Relaxed structures from a DFT study of the reaction O-ZrCl3* + H2O → O-ZrCl2(OH)* + HCl (co-reactant's ligand exchange; following O-H* + ZrCl4 → O-ZrCl3* + HCl; the grafted Zr is bonded to one O and two OH of the surface) on hydroxylated α-Al2O3(0001), with 15.3 bridging OH per nm²

They can include metastable forms, forms that only their symmetry keeps from distorting, and reference structures, such as a clean host or a free molecule. Many lattices were held, and may come from another functional. Learned potentials proposed many of the starting structures, and made any amorphous part.

A slab (49 Al, 3 Cl, 20 H, 84 O and 1 Zr atoms), relaxed in r2SCAN+rVV10 with the first 35 atoms held:
157
Lattice="12.5758 0 0 -6.2879 10.891 0 0 0 22.5" pbc="T T F"
Al 0.001 0 6
Al 8.085 1.556 6
Al 3.594 3.112 6
Al -0.897 4.668 6
Al 7.187 6.224 6
Al 2.696 7.78 6
Al -1.796 9.335 6
O 11.002 0.59 6.137
O 1.299 1.069 6.137
O 3.871 1.453 6.137
O 6.511 2.146 6.137
O 9.383 2.625 6.137
O -0.621 3.009 6.137
O 2.019 3.702 6.137
O 4.892 4.181 6.137
O 7.464 4.565 6.137
O -2.472 5.258 6.137
O 0.401 5.737 6.137
O 2.972 6.121 6.137
O 5.612 6.814 6.137
O -4.091 7.293 6.137
O -1.519 7.677 6.137
O 1.121 8.369 6.137
O 3.994 8.848 6.137
O 6.565 9.233 6.137
O -3.37 9.925 6.137
O -0.498 10.404 6.137
O 2.074 10.789 6.137
Al 5.391 1.038 7.002
Al 0.899 2.594 7.002
Al 8.984 4.149 7.002
Al 4.492 5.705 7.002
Al 0.001 7.261 7.002
Al -4.491 8.817 7.002
Al 3.594 10.373 7.002
Al 2.695 0.516 7.279
Al 10.779 2.073 7.28
Al 6.291 3.63 7.279
Al 1.796 5.187 7.275
Al -2.696 6.744 7.278
Al 5.392 8.299 7.28
Al 0.899 9.857 7.279
O 4.277 0.069 8.278
O 6.788 0.562 8.278
O 9.6 0.933 8.277
O -0.214 1.62 8.28
O 2.296 2.115 8.274
O 5.11 2.49 8.277
O 7.871 3.179 8.282
O 10.381 3.668 8.277
O 0.614 4.044 8.278
O 3.377 4.733 8.279
O 5.889 5.224 8.278
O 8.701 5.598 8.278
O -1.117 6.292 8.274
O 1.397 6.785 8.276
O 4.206 7.153 8.277
O 6.972 7.844 8.277
O -3.093 8.338 8.274
O -0.285 8.713 8.278
O 2.477 9.404 8.278
O 4.991 9.893 8.276
O -4.774 10.265 8.275
Al 3.599 3.106 9.135
Al -0.906 4.667 9.143
Al 2.694 7.786 9.147
Al 8.089 1.557 9.156
Al 7.19 6.222 9.151
Al -1.803 9.338 9.153
Al -6.284 10.883 9.156
Al 5.394 1.037 9.612
Al 0.894 2.575 9.602
Al 8.981 4.15 9.616
Al 4.498 5.708 9.602
Al -0.015 7.281 9.596
Al -4.492 8.814 9.612
Al 3.595 10.376 9.611
O 2.205 3.595 10.45
O 0.201 5.638 10.434
O 8.364 0.13 10.458
O 11.19 0.477 10.465
O 1.116 0.951 10.456
O 3.866 1.676 10.452
O 6.696 2.04 10.469
O 9.205 2.523 10.471
O -0.608 3.231 10.468
O 4.692 4.079 10.477
O 7.459 4.789 10.467
O -2.28 5.138 10.47
O 2.96 6.337 10.455
O 5.801 6.703 10.451
O 8.304 7.181 10.463
O -1.526 7.9 10.459
O 1.305 8.254 10.47
O 3.807 8.735 10.452
O 6.564 9.451 10.462
O -3.181 9.81 10.461
O -0.677 10.296 10.462
Al 1.766 5.189 11.256
Al 2.7 0.502 11.401
Al 10.79 2.068 11.402
Al 6.292 3.632 11.407
Al -2.694 6.733 11.397
Al 5.394 8.292 11.401
Al 0.912 9.869 11.389
Al 12.557 0.008 11.727
Al 8.071 1.588 11.728
Al 3.579 3.106 11.692
Al -0.882 4.656 11.718
Al 7.159 6.244 11.715
Al 2.696 7.813 11.722
Al -1.797 9.342 11.719
O 2.423 2.017 12.544
O -1.275 6.218 12.536
O 4.218 7.308 12.522
O 6.94 0.455 12.603
O 9.61 1.111 12.57
O -0.413 1.533 12.62
O 5.098 2.676 12.568
O 7.655 3.105 12.629
O -1.997 3.55 12.629
O 0.676 4.336 12.634
O 3.162 4.688 12.632
O 6.005 5.126 12.585
O 8.69 5.772 12.59
O 1.551 6.679 12.646
H 0.645 7.062 12.623
O 6.765 7.762 12.616
O -2.942 8.223 12.596
H 7.508 8.39 12.644
O -0.245 8.876 12.57
O 2.278 9.33 12.606
O 5.126 9.775 12.588
O -4.766 10.438 12.573
O -2.217 10.862 12.615
H 4.814 0.596 12.665
H 0.36 2.121 12.663
H 8.393 3.736 12.681
H 3.942 5.291 12.657
H 3.04 9.933 12.655
H 7.308 0.185 13.449
H 9.779 1.339 13.485
H 2.585 1.872 13.484
H 5.261 2.833 13.499
H -1.609 3.262 13.462
H 6.29 4.901 13.475
H 8.752 6.078 13.498
H -1.36 6.174 13.496
H 4.314 7.346 13.481
H -2.656 8.065 13.498
H -0.105 9.143 13.481
H 5.418 9.496 13.46
H -4.603 10.678 13.488
Zr 1.636 5.015 14.223
Cl 3.414 6.301 15.34
Cl -0.262 5.932 15.443
Cl 1.973 2.969 15.468

A slab (49 Al, 3 Cl, 22 H, 85 O and 1 Zr atoms), relaxed in r2SCAN+rVV10 with the first 35 atoms held:
160
Lattice="12.5758 0 0 -6.2879 10.891 0 0 0 22.5" pbc="T T F"
Al 0.001 0 6
Al 8.085 1.556 6
Al 3.594 3.112 6
Al -0.897 4.668 6
Al 7.187 6.224 6
Al 2.696 7.78 6
Al -1.796 9.335 6
O 11.002 0.59 6.137
O 1.299 1.069 6.137
O 3.871 1.453 6.137
O 6.511 2.146 6.137
O 9.383 2.625 6.137
O -0.621 3.009 6.137
O 2.019 3.702 6.137
O 4.892 4.181 6.137
O 7.464 4.565 6.137
O -2.472 5.258 6.137
O 0.401 5.737 6.137
O 2.972 6.121 6.137
O 5.612 6.814 6.137
O -4.091 7.293 6.137
O -1.519 7.677 6.137
O 1.121 8.369 6.137
O 3.994 8.848 6.137
O 6.565 9.233 6.137
O -3.37 9.925 6.137
O -0.498 10.404 6.137
O 2.074 10.789 6.137
Al 5.391 1.038 7.002
Al 0.899 2.594 7.002
Al 8.984 4.149 7.002
Al 4.492 5.705 7.002
Al 0.001 7.261 7.002
Al -4.491 8.817 7.002
Al 3.594 10.373 7.002
Al 2.695 0.517 7.279
Al 10.779 2.073 7.28
Al 6.291 3.63 7.28
Al 1.796 5.187 7.275
Al -2.696 6.744 7.278
Al 5.391 8.299 7.28
Al 0.899 9.857 7.279
O 4.277 0.069 8.278
O 6.789 0.562 8.279
O 9.6 0.933 8.278
O -0.214 1.62 8.28
O 2.296 2.115 8.274
O 5.11 2.49 8.277
O 7.871 3.178 8.283
O 10.382 3.668 8.277
O 0.614 4.043 8.277
O 3.378 4.733 8.278
O 5.888 5.223 8.279
O 8.701 5.597 8.28
O -1.118 6.292 8.273
O 1.397 6.785 8.274
O 4.207 7.153 8.275
O 6.973 7.844 8.277
O -3.094 8.338 8.273
O -0.285 8.713 8.277
O 2.477 9.405 8.278
O 4.991 9.894 8.276
O -4.774 10.265 8.274
Al 3.6 3.106 9.136
Al -0.906 4.668 9.142
Al 2.695 7.786 9.145
Al 8.09 1.557 9.158
Al 7.189 6.222 9.152
Al -1.802 9.338 9.152
Al -6.284 10.883 9.155
Al 5.395 1.036 9.613
Al 0.893 2.575 9.6
Al 8.98 4.149 9.618
Al 4.498 5.708 9.602
Al -0.015 7.281 9.597
Al -4.491 8.813 9.611
Al 3.596 10.376 9.612
O 2.203 3.596 10.45
O 0.2 5.637 10.43
O 2.961 6.338 10.449
O 3.809 8.735 10.45
O 8.365 0.13 10.46
O 11.191 0.477 10.467
O 1.116 0.951 10.455
O 3.866 1.678 10.451
O 6.694 2.041 10.473
O 9.206 2.524 10.475
O -0.606 3.229 10.47
O 4.688 4.081 10.48
O 7.458 4.787 10.469
O -2.28 5.137 10.472
O 5.802 6.703 10.45
O 8.304 7.181 10.463
O -1.528 7.901 10.456
O 1.306 8.252 10.469
O 6.565 9.45 10.46
O -3.18 9.809 10.459
O -0.676 10.295 10.462
Al 1.766 5.195 11.253
Al 2.701 0.502 11.393
Al 10.792 2.066 11.408
Al 6.286 3.631 11.415
Al -2.695 6.734 11.395
Al 5.395 8.29 11.4
Al 0.914 9.867 11.392
Al 12.559 0.002 11.724
Al 8.071 1.587 11.731
Al 3.569 3.111 11.693
Al -0.886 4.654 11.717
Al 7.158 6.241 11.716
Al 2.702 7.812 11.719
Al -1.794 9.342 11.719
O 2.416 2.011 12.547
O -1.281 6.213 12.528
O 4.222 7.308 12.516
O 6.936 0.454 12.599
O 9.61 1.11 12.577
O -0.401 1.526 12.627
H 0.378 2.108 12.641
O 5.085 2.68 12.576
O 7.653 3.102 12.634
O -1.98 3.54 12.643
O 0.682 4.344 12.624
O 3.142 4.694 12.637
O 6.005 5.126 12.587
O 8.689 5.77 12.588
O 1.559 6.67 12.638
H 0.662 7.075 12.626
O 6.768 7.762 12.616
O -2.938 8.222 12.598
H 7.511 8.39 12.639
O -0.243 8.87 12.565
O 2.278 9.326 12.605
O 5.128 9.772 12.588
O -4.761 10.428 12.566
O -2.217 10.863 12.612
H 4.816 0.595 12.665
H 8.388 3.738 12.685
H 3.919 5.3 12.675
H 3.038 9.931 12.665
H 7.283 0.187 13.455
H 9.77 1.378 13.483
H 2.656 1.862 13.471
H 5.208 2.859 13.51
H -1.548 3.273 13.464
H 6.28 4.901 13.48
H 8.757 6.082 13.492
H -1.293 6.283 13.489
H 4.303 7.339 13.478
H -2.656 8.072 13.503
H -0.093 9.091 13.488
H 5.42 9.486 13.458
H -4.588 10.678 13.475
Zr 1.6 5.017 14.229
O -0.16 3.694 15.207
Cl 3.39 6.369 15.31
Cl 2.653 3.057 15.429
Cl -0.065 6.554 15.361
H 0.319 2.982 15.664
H -0.559 4.272 15.876

A slab (49 Al, 3 Cl, 22 H, 85 O and 1 Zr atoms), relaxed in r2SCAN+rVV10 with the first 35 atoms held:
160
Lattice="12.5758 0 0 -6.2879 10.891 0 0 0 22.5" pbc="T T F"
Al 0.001 0 6
Al 8.085 1.556 6
Al 3.594 3.112 6
Al -0.897 4.668 6
Al 7.187 6.224 6
Al 2.696 7.78 6
Al -1.796 9.335 6
O 11.002 0.59 6.137
O 1.299 1.069 6.137
O 3.871 1.453 6.137
O 6.511 2.146 6.137
O 9.383 2.625 6.137
O -0.621 3.009 6.137
O 2.019 3.702 6.137
O 4.892 4.181 6.137
O 7.464 4.565 6.137
O -2.472 5.258 6.137
O 0.401 5.737 6.137
O 2.972 6.121 6.137
O 5.612 6.814 6.137
O -4.091 7.293 6.137
O -1.519 7.677 6.137
O 1.121 8.369 6.137
O 3.994 8.848 6.137
O 6.565 9.233 6.137
O -3.37 9.925 6.137
O -0.498 10.404 6.137
O 2.074 10.789 6.137
Al 5.391 1.038 7.002
Al 0.899 2.594 7.002
Al 8.984 4.149 7.002
Al 4.492 5.705 7.002
Al 0.001 7.261 7.002
Al -4.491 8.817 7.002
Al 3.594 10.373 7.002
Al 2.695 0.517 7.278
Al 10.779 2.073 7.28
Al 6.291 3.63 7.28
Al 1.796 5.187 7.274
Al -2.696 6.744 7.278
Al 5.392 8.299 7.281
Al 0.899 9.858 7.278
O 4.278 0.069 8.274
O 6.79 0.562 8.276
O 9.601 0.933 8.278
O -0.214 1.62 8.282
O 2.295 2.116 8.273
O 5.111 2.49 8.275
O 7.872 3.18 8.281
O 10.382 3.668 8.276
O 0.615 4.045 8.28
O 3.375 4.733 8.283
O 5.887 5.223 8.279
O 8.701 5.597 8.28
O -1.116 6.291 8.275
O 1.398 6.785 8.277
O 4.205 7.152 8.277
O 6.972 7.843 8.278
O -3.093 8.336 8.272
O -0.285 8.712 8.277
O 2.477 9.405 8.277
O 4.991 9.894 8.277
O -4.774 10.265 8.275
Al 3.603 3.102 9.138
Al -0.909 4.666 9.14
Al 2.696 7.789 9.144
Al -1.804 9.341 9.148
Al 8.088 1.558 9.157
Al 7.19 6.221 9.155
Al -6.282 10.881 9.158
Al 5.396 1.038 9.615
Al 0.892 2.57 9.599
Al 8.976 4.149 9.619
Al 4.501 5.705 9.604
Al -0.014 7.285 9.594
Al -4.489 8.813 9.612
Al 3.597 10.381 9.611
O 3.859 1.672 10.441
O 0.203 5.642 10.438
O 8.366 0.132 10.456
O 11.195 0.478 10.468
O 1.119 0.956 10.464
O 6.698 2.042 10.467
O 9.209 2.524 10.47
O -0.605 3.233 10.468
O 2.201 3.584 10.457
O 4.684 4.078 10.479
O 7.455 4.788 10.472
O -2.28 5.137 10.471
O 2.959 6.342 10.459
O 5.799 6.704 10.453
O 8.303 7.179 10.463
O -1.525 7.896 10.459
O 1.307 8.256 10.47
O 3.811 8.737 10.45
O 6.568 9.453 10.462
O -3.179 9.808 10.452
O -0.673 10.291 10.453
Al 1.771 5.182 11.227
Al 2.704 0.503 11.403
Al 10.793 2.067 11.402
Al 6.284 3.629 11.43
Al -2.698 6.732 11.397
Al 5.399 8.295 11.399
Al 0.913 9.876 11.387
Al 12.565 0.008 11.732
Al 8.071 1.593 11.728
Al 3.574 3.092 11.698
Al -0.883 4.658 11.714
Al 7.157 6.24 11.721
Al 2.704 7.83 11.718
Al -1.794 9.335 11.709
O -1.276 6.216 12.538
O 4.217 7.316 12.526
O 6.934 0.459 12.593
O 9.613 1.113 12.569
O -0.404 1.534 12.627
O 2.453 2.008 12.61
O 5.094 2.698 12.558
O 7.661 3.107 12.628
O -1.986 3.549 12.635
O 0.686 4.347 12.629
O 3.153 4.706 12.623
O 5.996 5.135 12.586
O 8.691 5.771 12.592
H 0.646 7.149 12.632
O 6.767 7.764 12.616
O -2.942 8.22 12.587
H 7.509 8.394 12.642
O -0.242 8.872 12.57
O 2.282 9.343 12.6
O 5.132 9.775 12.589
O -4.759 10.436 12.576
O -2.212 10.848 12.589
H 4.818 0.575 12.692
H 0.386 2.099 12.683
H 8.395 3.742 12.682
H 3.96 5.275 12.652
O 1.54 6.729 12.668
H 3.037 9.956 12.652
H 7.266 0.21 13.46
H 9.767 1.342 13.487
H 2.849 1.765 13.474
H 5.158 2.643 13.52
H -1.586 3.239 13.453
H 6.228 4.881 13.484
H 8.742 6.076 13.501
H -1.393 6.179 13.493
H 4.339 7.356 13.48
H -2.687 8.092 13.503
H -0.122 9.168 13.476
H 5.434 9.496 13.458
H -4.572 10.7 13.481
Zr 1.636 5.114 14.169
Cl 3.866 1.802 15.391
Cl 3.523 6.141 15.363
H 2.48 2.766 15.498
O 1.599 3.413 15.475
Cl -0.196 6.077 15.458
H 1.285 3.5 16.382

A slab (49 Al, 3 Cl, 22 H, 85 O and 1 Zr atoms), relaxed in r2SCAN+rVV10 with the first 35 atoms held:
160
Lattice="12.5758 0 0 -6.2879 10.891 0 0 0 22.5" pbc="T T F"
Al 0.001 0 6
Al 8.085 1.556 6
Al 3.594 3.112 6
Al -0.897 4.668 6
Al 7.187 6.224 6
Al 2.696 7.78 6
Al -1.796 9.335 6
O 11.002 0.59 6.137
O 1.299 1.069 6.137
O 3.871 1.453 6.137
O 6.511 2.146 6.137
O 9.383 2.625 6.137
O -0.621 3.009 6.137
O 2.019 3.702 6.137
O 4.892 4.181 6.137
O 7.464 4.565 6.137
O -2.472 5.258 6.137
O 0.401 5.737 6.137
O 2.972 6.121 6.137
O 5.612 6.814 6.137
O -4.091 7.293 6.137
O -1.519 7.677 6.137
O 1.121 8.369 6.137
O 3.994 8.848 6.137
O 6.565 9.233 6.137
O -3.37 9.925 6.137
O -0.498 10.404 6.137
O 2.074 10.789 6.137
Al 5.391 1.038 7.002
Al 0.899 2.594 7.002
Al 8.984 4.149 7.002
Al 4.492 5.705 7.002
Al 0.001 7.261 7.002
Al -4.491 8.817 7.002
Al 3.594 10.373 7.002
Al 2.695 0.517 7.279
Al 10.778 2.073 7.279
Al 6.292 3.63 7.28
Al 1.797 5.187 7.273
Al -2.697 6.743 7.278
Al 5.393 8.298 7.28
Al 0.899 9.858 7.278
O 4.277 0.068 8.279
O 6.789 0.559 8.275
O 9.601 0.932 8.276
O -0.213 1.619 8.281
O 2.295 2.116 8.275
O 5.11 2.488 8.274
O 7.872 3.179 8.279
O 10.382 3.67 8.275
O 0.615 4.046 8.28
O 3.374 4.734 8.278
O 5.888 5.225 8.278
O 8.702 5.598 8.281
O -1.118 6.293 8.274
O 1.397 6.785 8.277
O 4.206 7.153 8.276
O 6.974 7.843 8.28
O -3.092 8.337 8.278
O -0.288 8.712 8.28
O 2.478 9.404 8.277
O 4.992 9.893 8.277
O -4.772 10.265 8.277
Al 3.603 3.105 9.138
Al -0.91 4.667 9.137
Al 2.696 7.788 9.142
Al 8.088 1.558 9.154
Al 7.191 6.221 9.159
Al -1.804 9.34 9.156
Al -6.283 10.881 9.156
Al 5.397 1.037 9.613
Al 0.893 2.573 9.599
Al 8.976 4.149 9.621
Al 4.503 5.705 9.6
Al -0.017 7.287 9.592
Al -4.491 8.809 9.615
Al 3.597 10.378 9.611
O 0.19 5.647 10.432
O 8.367 0.128 10.456
O 11.194 0.476 10.467
O 1.12 0.956 10.463
O 3.863 1.672 10.45
O 6.701 2.038 10.456
O 9.213 2.52 10.464
O -0.609 3.232 10.462
O 2.207 3.586 10.457
O 4.684 4.076 10.465
O 7.455 4.789 10.466
O -2.284 5.141 10.478
O 2.965 6.339 10.455
O 5.796 6.705 10.454
O 8.302 7.18 10.473
O -1.521 7.891 10.476
O 1.307 8.257 10.464
O 3.811 8.734 10.453
O 6.566 9.451 10.464
O -3.179 9.805 10.465
O -0.677 10.292 10.462
Al 1.765 5.186 11.221
Al 2.703 0.505 11.396
Al 10.791 2.067 11.409
Al 6.285 3.622 11.423
Al -2.701 6.733 11.409
Al 5.397 8.288 11.403
Al 0.915 9.874 11.391
Al 12.558 0.005 11.726
Al 8.074 1.59 11.723
Al 3.594 3.106 11.701
Al -0.881 4.654 11.706
Al 7.147 6.224 11.73
Al 2.7 7.821 11.712
Al -1.795 9.345 11.724
O 4.204 7.307 12.55
O 6.935 0.457 12.585
O 9.612 1.109 12.572
O -0.405 1.529 12.624
O 2.439 2.023 12.594
O 5.102 2.663 12.558
O 7.661 3.099 12.607
O -1.985 3.55 12.628
O 0.693 4.336 12.587
O 3.181 4.704 12.649
O 5.989 5.115 12.569
O 8.688 5.776 12.605
O -1.277 6.192 12.609
O 1.523 6.684 12.604
H 0.624 7.092 12.587
O 6.761 7.756 12.62
O -2.93 8.221 12.61
H 7.508 8.377 12.644
O -0.241 8.872 12.574
O 2.276 9.327 12.602
O 5.132 9.77 12.592
O -4.759 10.434 12.566
O -2.213 10.87 12.616
H 4.814 0.614 12.659
H 0.37 2.115 12.662
H 8.381 3.744 12.694
H 3.983 5.285 12.655
H 3.027 9.943 12.666
H 7.241 0.252 13.472
H 9.757 1.366 13.484
H 2.778 1.796 13.467
H 5.283 2.874 13.497
H -1.61 3.296 13.479
H 6.097 4.868 13.503
H -1.575 5.954 13.494
H 8.676 6.068 13.52
H 4.281 7.464 13.497
H -2.604 8.037 13.495
H -0.087 9.166 13.475
H 5.435 9.496 13.462
H -4.593 10.661 13.482
Zr 1.62 5.093 14.153
O 2.668 3.545 15.221
H 3.77 3.628 15.301
Cl 5.443 3.728 15.419
Cl 2.684 6.868 15.439
Cl -0.357 4.793 15.534
H 2.355 3.363 16.117

A slab (49 Al, 3 Cl, 22 H, 85 O and 1 Zr atoms), relaxed in r2SCAN+rVV10 with the first 35 atoms held:
160
Lattice="12.5758 0 0 -6.2879 10.891 0 0 0 22.5" pbc="T T F"
Al 0.001 0 6
Al 8.085 1.556 6
Al 3.594 3.112 6
Al -0.897 4.668 6
Al 7.187 6.224 6
Al 2.696 7.78 6
Al -1.796 9.335 6
O 11.002 0.59 6.137
O 1.299 1.069 6.137
O 3.871 1.453 6.137
O 6.511 2.146 6.137
O 9.383 2.625 6.137
O -0.621 3.009 6.137
O 2.019 3.702 6.137
O 4.892 4.181 6.137
O 7.464 4.565 6.137
O -2.472 5.258 6.137
O 0.401 5.737 6.137
O 2.972 6.121 6.137
O 5.612 6.814 6.137
O -4.091 7.293 6.137
O -1.519 7.677 6.137
O 1.121 8.369 6.137
O 3.994 8.848 6.137
O 6.565 9.233 6.137
O -3.37 9.925 6.137
O -0.498 10.404 6.137
O 2.074 10.789 6.137
Al 5.391 1.038 7.002
Al 0.899 2.594 7.002
Al 8.984 4.149 7.002
Al 4.492 5.705 7.002
Al 0.001 7.261 7.002
Al -4.491 8.817 7.002
Al 3.594 10.373 7.002
Al 2.695 0.517 7.279
Al 10.779 2.073 7.279
Al 6.291 3.63 7.279
Al 1.796 5.187 7.274
Al -2.696 6.744 7.278
Al 5.392 8.299 7.28
Al 0.899 9.857 7.279
O 4.277 0.069 8.28
O 6.788 0.561 8.277
O 9.6 0.932 8.277
O -0.214 1.619 8.28
O 2.296 2.114 8.274
O 5.109 2.489 8.277
O 7.871 3.179 8.28
O 10.381 3.668 8.275
O 0.614 4.044 8.276
O 3.377 4.734 8.277
O 5.889 5.225 8.277
O 8.702 5.598 8.279
O -1.117 6.293 8.274
O 1.397 6.785 8.277
O 4.206 7.153 8.277
O 6.973 7.844 8.278
O -3.093 8.338 8.276
O -0.285 8.713 8.28
O 2.477 9.403 8.279
O 4.991 9.892 8.277
O -4.773 10.265 8.276
Al 3.599 3.107 9.135
Al -0.906 4.666 9.138
Al 2.695 7.786 9.148
Al 8.088 1.556 9.154
Al 7.192 6.223 9.153
Al -1.803 9.339 9.155
Al -6.283 10.882 9.156
Al 5.393 1.037 9.613
Al 0.895 2.574 9.601
Al 8.98 4.15 9.615
Al 4.501 5.708 9.599
Al -0.015 7.282 9.597
Al -4.489 8.814 9.614
Al 3.595 10.375 9.611
O 2.207 3.595 10.445
O 0.201 5.638 10.435
O 8.364 0.127 10.459
O 11.19 0.475 10.465
O 1.116 0.953 10.461
O 3.864 1.675 10.457
O 6.696 2.038 10.466
O 9.206 2.521 10.466
O -0.611 3.229 10.461
O 4.693 4.079 10.469
O 7.461 4.789 10.464
O -2.28 5.14 10.469
O 2.962 6.34 10.453
O 5.801 6.703 10.453
O 8.305 7.181 10.467
O -1.524 7.899 10.465
O 1.304 8.253 10.473
O 3.807 8.734 10.456
O 6.565 9.451 10.463
O -3.181 9.811 10.467
O -0.677 10.296 10.463
Al 1.769 5.189 11.248
Al 2.7 0.507 11.412
Al 10.787 2.066 11.397
Al 6.291 3.63 11.408
Al -2.692 6.734 11.401
Al 5.395 8.29 11.397
Al 0.912 9.869 11.393
Al 12.556 0.007 11.726
Al 8.07 1.588 11.724
Al 3.587 3.107 11.692
Al -0.886 4.654 11.709
Al 7.16 6.238 11.719
Al 2.692 7.809 11.725
Al -1.797 9.346 11.723
O -1.268 6.211 12.548
O 4.216 7.302 12.53
O 6.94 0.455 12.6
O 9.61 1.108 12.568
O -0.413 1.533 12.621
O 2.422 2.03 12.556
H 0.36 2.123 12.641
O 5.1 2.677 12.569
O 7.66 3.103 12.62
O -2.001 3.549 12.622
O 0.671 4.305 12.613
O 3.171 4.699 12.612
O 6.011 5.122 12.582
H 3.944 5.313 12.628
O 8.695 5.773 12.591
H 0.647 7.044 12.633
O 6.764 7.761 12.619
O -2.937 8.222 12.603
H 7.51 8.386 12.644
O -0.246 8.879 12.574
O 2.278 9.325 12.613
O 5.129 9.771 12.592
O -4.767 10.439 12.577
O -2.218 10.864 12.621
H 4.804 0.609 12.678
H 8.395 3.737 12.677
O 1.555 6.667 12.65
H 3.039 9.931 12.659
H 7.296 0.205 13.457
H 9.771 1.352 13.481
H 2.555 1.958 13.509
H 5.255 2.888 13.496
H -1.619 3.266 13.458
H 6.272 4.865 13.474
H -1.383 6.128 13.503
H 8.742 6.068 13.503
H 4.325 7.384 13.483
H -2.636 8.053 13.499
H -0.106 9.159 13.481
H 5.445 9.488 13.455
H -4.598 10.687 13.488
Zr 1.633 4.936 14.201
O 2.135 3.266 15.106
Cl 3.393 6.31 15.43
Cl -0.286 5.749 15.487
H 4.737 4.838 15.593
Cl 5.63 3.849 15.667
H 2.644 3.081 15.9

A slab (49 Al, 3 Cl, 22 H, 85 O and 1 Zr atoms), relaxed in r2SCAN+rVV10 with the first 35 atoms held:
160
Lattice="12.5758 0 0 -6.2879 10.891 0 0 0 22.5" pbc="T T F"
Al 0.001 0 6
Al 8.085 1.556 6
Al 3.594 3.112 6
Al -0.897 4.668 6
Al 7.187 6.224 6
Al 2.696 7.78 6
Al -1.796 9.335 6
O 11.002 0.59 6.137
O 1.299 1.069 6.137
O 3.871 1.453 6.137
O 6.511 2.146 6.137
O 9.383 2.625 6.137
O -0.621 3.009 6.137
O 2.019 3.702 6.137
O 4.892 4.181 6.137
O 7.464 4.565 6.137
O -2.472 5.258 6.137
O 0.401 5.737 6.137
O 2.972 6.121 6.137
O 5.612 6.814 6.137
O -4.091 7.293 6.137
O -1.519 7.677 6.137
O 1.121 8.369 6.137
O 3.994 8.848 6.137
O 6.565 9.233 6.137
O -3.37 9.925 6.137
O -0.498 10.404 6.137
O 2.074 10.789 6.137
Al 5.391 1.038 7.002
Al 0.899 2.594 7.002
Al 8.984 4.149 7.002
Al 4.492 5.705 7.002
Al 0.001 7.261 7.002
Al -4.491 8.817 7.002
Al 3.594 10.373 7.002
Al 2.695 0.517 7.279
Al 10.779 2.073 7.279
Al 6.291 3.631 7.279
Al 1.797 5.187 7.274
Al -2.696 6.744 7.278
Al 5.392 8.298 7.28
Al 0.899 9.857 7.278
O 4.277 0.069 8.278
O 6.789 0.561 8.277
O 9.6 0.932 8.277
O -0.214 1.62 8.28
O 2.296 2.116 8.275
O 5.11 2.489 8.276
O 7.871 3.178 8.28
O 10.382 3.668 8.275
O 0.615 4.044 8.279
O 3.375 4.734 8.279
O 5.888 5.224 8.277
O 8.701 5.598 8.279
O -1.116 6.292 8.275
O 1.397 6.784 8.278
O 4.205 7.153 8.277
O 6.973 7.844 8.277
O -3.093 8.338 8.275
O -0.285 8.713 8.279
O 2.477 9.404 8.278
O 4.991 9.893 8.276
O -4.773 10.265 8.275
Al 3.602 3.107 9.137
Al -0.908 4.666 9.14
Al 2.695 7.787 9.146
Al 8.089 1.557 9.155
Al 7.19 6.221 9.155
Al -1.803 9.339 9.154
Al -6.284 10.882 9.155
Al 5.396 1.037 9.613
Al 0.894 2.574 9.601
Al 8.977 4.15 9.617
Al 4.501 5.707 9.601
Al -0.015 7.282 9.597
Al -4.49 8.812 9.612
Al 3.595 10.376 9.61
O 0.202 5.638 10.438
O 5.801 6.704 10.45
O 8.365 0.128 10.458
O 11.191 0.476 10.465
O 1.116 0.952 10.457
O 3.867 1.675 10.453
O 6.695 2.039 10.468
O 9.208 2.522 10.467
O -0.607 3.231 10.467
O 2.204 3.592 10.455
O 4.686 4.079 10.469
O 7.458 4.787 10.465
O -2.28 5.139 10.469
O 2.961 6.338 10.457
O 8.303 7.181 10.465
O -1.525 7.901 10.462
O 1.305 8.253 10.473
O 3.807 8.734 10.453
O 6.565 9.451 10.461
O -3.18 9.81 10.462
O -0.676 10.295 10.462
Al 1.769 5.188 11.245
Al 2.699 0.504 11.398
Al 10.79 2.066 11.399
Al 6.285 3.629 11.421
Al -2.697 6.736 11.397
Al 5.397 8.289 11.396
Al 0.913 9.871 11.392
Al 12.556 0.005 11.725
Al 8.071 1.59 11.725
Al 3.589 3.102 11.695
Al -0.889 4.657 11.711
Al 7.156 6.233 11.724
Al 2.698 7.816 11.722
Al -1.796 9.347 11.722
O -1.273 6.218 12.535
O 4.218 7.306 12.526
O 6.939 0.456 12.596
O 9.611 1.108 12.568
O -0.411 1.53 12.622
O 2.422 2.02 12.554
O 5.092 2.685 12.586
O 7.661 3.101 12.622
O -1.993 3.547 12.631
O 0.669 4.331 12.637
O 3.161 4.695 12.636
O 6.005 5.122 12.575
H 3.945 5.297 12.646
O 8.696 5.771 12.587
H 0.646 7.072 12.628
O 6.765 7.76 12.617
O -2.939 8.225 12.599
H 7.512 8.384 12.64
O -0.245 8.877 12.574
O 2.279 9.329 12.61
O 5.129 9.771 12.589
O -4.765 10.437 12.571
O -2.218 10.868 12.617
H 4.804 0.614 12.675
H 0.369 2.109 12.661
H 8.389 3.743 12.68
O 1.551 6.682 12.653
H 3.038 9.937 12.658
H 7.29 0.207 13.456
H 9.773 1.352 13.481
H 2.638 1.85 13.478
H 5.234 2.96 13.506
H -1.593 3.251 13.455
H 6.2 4.862 13.487
H 8.744 6.053 13.502
H -1.375 6.168 13.492
H 4.328 7.372 13.48
H -2.652 8.061 13.5
H -0.107 9.156 13.482
H 5.436 9.49 13.455
H -4.602 10.68 13.484
Zr 1.623 5.014 14.203
O 5.568 3.966 15.082
H 4.862 4.571 15.378
Cl -0.247 5.963 15.443
Cl 3.42 6.302 15.385
Cl 1.978 3.003 15.501
H 5.915 3.553 15.878
